DFT results

Crystal & Symmetry & System & Functional & Result \\
\hline
triclinic CaAl3Ge & P1 & neutral aluminum vacancy (VAl) (site 1 of 3), 25-atom cell & HSE06 & mean density of states in a window of roughly ±0.4 eV centred on E_F 0.338 states/eV per atom \\
tetragonal NiAuIn4 & P4/mmm & (1 0 1) face, 14.6 Å film & AM05 & electron work function 3.9 eV \\